Computed values

According to r²SCAN on HSE06 geometries, Mg replacing Ga complexed with Mn replacing Ga in wurtzite gallium mononitride (charge +1, spin 1, about Cs symmetry, nucleus: Ga with 4 N at 1.93 to 2.05 Å, 3.19 Å from the atom with the most spin) has a CQ(⁶⁹Ga) of 27.3 MHz and a spin density integrated over the atom's Voronoi cell of 0.008 electrons.